When the etch step (*O)SiF3 + HF(g) + NH3(g) → *OH + NH3(g) + SiF4(g) (HF breaking the last Si-O back bond, with NH3 as the proton's relay; once the site has reacted with 1 HF) on α-quartz SiO2(0001) with 9.7 F per nm² (1.44 nm² cell) is calculated with HSE06-D3(BJ)//r²SCAN+rVV10 (remark: r2SCAN+rVV10 missed its lab check on barriers; a barrierless path may exist), the barrier height referenced to an intermediate is 0.79 eV, the TS energy relative to isolated reactants is -0.19 eV, the reverse barrier from the adsorbed products is 1.03 eV and the overall Ea (max. rise from any state to a later one, incl. desorption) is 1.13 eV.